| Formula | Symmetry | System | Method | Remark | out-of-plane strain normal to (110) [%] |
|---|---|---|---|---|---|
| GaInPAs | P-4m2, No. 115 | under biaxial strain of -1.2% in the (110) plane | DFT (PBE) | - | 1.139 |
| Cd2SO | P4/mmm, No. 123 | under biaxial strain of +0.5% in the (110) plane | DFT (r2SCAN) | - | -0.448 |
| sodium copper selenide (NaCuSe) | P4/nmm, No. 129 | under biaxial strain of +0.8% in the (110) plane | DFT (PBE) | - | -0.802 |
| Cu3Au-type Pt3Ni | - | under biaxial strain of -2.4% in the (110) plane | DFT (PBE) | doubtful | 3.032 |